First-principles data

CoGe (cobalt monogermanide) [Pnma, orthorhombic], (010) biaxial strain, ε = -1% by HSE06 hybrid DFT → average volume per atom 12.5 Å^3/atom